With r2SCAN+rVV10, we obtain for F7 Os1 (P-1) a field gradient Vzz (Os) of 30.2 ×10²¹ V/m², a field gradient's asymmetry (Os) of 0.49, a quadrupole coupling size (Os) of 628 MHz and a highest NQR line (Os) of 326 MHz.
With r2SCAN with HSE06 band edges, we obtain for an iron dopant on a barium site (Fe_Ba) in tetragonal BaTiO3 (P4mm) (remark: By its imaginary polar vibration the perfect crystal would distort at 0 K, and these numbers are for the undistorted form; this method failed its lab check on such levels) a transition level below conduction band (+1/0) of 0.91 eV.
With r2SCAN+U, we obtain for KNiGa2(PO4)3·2H2O (C2/c) (calculated at 300 K) a median free path (heat carriers) of 7.0 nm, a median speed (heat carriers) of 2.4 km/s and a median lifetime (heat carriers) of 2.9 ps.
Calculations on Ba2 Cu2 O5 (Pna21) with r2SCAN yield a rms displacement along one axis at 298 K (Ba) of 0.105 Å, a rms displacement along one axis at 298 K (Cu) of 0.091 Å and a rms displacement along one axis at 298 K (O) of 0.112 Å.
With r2SCAN, we obtain for Ir1 La6 Ni2 (P21/c) a quadrupole coupling size (Ir) of 221 MHz and a highest NQR line (Ir) of 115 MHz.
Calculations on Au3 Sr1 Zn2 (P6/mmm) with r2SCAN yield a field gradient Vzz (Au) of 13.6 ×10²¹ V/m² and a field gradient's asymmetry (Au) of 0.69.
Calculations on 197Au Mössbauer spectroscopy of Au1 B2 Mg2 Rh5 (P4/mbm) with r2SCAN yield a quadrupole splitting (Au) of -0.62 mm/s, a field gradient Vzz (Au) of -5.86 ×10²¹ V/m² and a field gradient's asymmetry (Au) of 0.00.
Calculations on free holes in Cs4 H10 Mg3 (Cmce) with r2SCAN + spin-orbit coupling yield a highest power factor over relaxation time (900 K) of 25 ×10¹⁰ W/(m K² s).
Calculations on Mg1 Nb4 O10 (P1) with r2SCAN yield an electron polaron mass of 1.7 m_e.
Calculations on Au2 La4 N1 (Cmce) with r2SCAN yield a field gradient Vzz (Au) of -25.9 ×10²¹ V/m², a field gradient's asymmetry (Au) of 0.76, a quadrupole coupling size (Au) of 343 MHz and a highest NQR line (Au) of 187 MHz.
Calculations on La2AgCuO2Te2 (P-4m2) with r2SCAN (remark: signs depend on the cell's orientation) yield a second-harmonic coefficient (d31) of -0.63 pm/V.
Calculations on As3 O9 Sc1 (Cc) with r2SCAN yield a rms displacement at 298 K (O, a) of 0.114 Å, a rms displacement at 298 K (O, b) of 0.123 Å and a rms displacement at 298 K (O, c) of 0.119 Å.
With r2SCAN+rVV10, we obtain for 197Au Mössbauer spectroscopy of Au2 Pd1 Te6 (P-31m) a quadrupole splitting (Au) of 0.52 mm/s, a field gradient Vzz (Au) of 4.94 ×10²¹ V/m² and a field gradient's asymmetry (Au) of 0.00.
With r2SCAN+rVV10, we obtain for KCl(001) covered by Au(111) a spacing of 3.10 Å.
Calculations on Fe3 Ir4 Ni1 (I4/mmm) with r2SCAN + spin-orbit coupling yield an orbital moments (spins along c, Ni) of 0.028 μB and an orbital moments (spins along [1 −1 0], Ni) of -0.001 μB.
With r2SCAN, we obtain for the 197Au Mössbauer spectrum of AuSn3As2 (Immm) a quadrupole splitting (Au) of -0.65 mm/s, a field gradient Vzz (Au) of -5.71 ×10²¹ V/m² and a field gradient's asymmetry (Au) of 0.64.